First-principles data

compound, system, method, remark, lower principal strain of the electrode to fit the film (positive if tensile) [%], higher principal strain of the electrode to fit the film (positive if tensile) [%]
short-circuited capacitor of tetragonal P4mm PbZr0.5Ti0.5O3(001) with O-terminated RuO2(101) electrodes, "11 cation planes thick, ending in (Zr,Ti)O2, ordered alloy, rutile RuO2 strained to fit the film, abrupt single-domain model", r2SCAN+rVV10, not checked against measurements, -5.5, 3.5